compound & symmetry & functional & result \\
\hline
Ca₂Ni(CN₂)N & No. 127 & r²SCAN+rVV10 & cell volume per atom 14 Å3/atom \\
Ti₂Pd₃Pt₃ intermetallic & No. 166 & DFT-r2SCAN & v_F (rms) 3.85 10⁵ m/s \\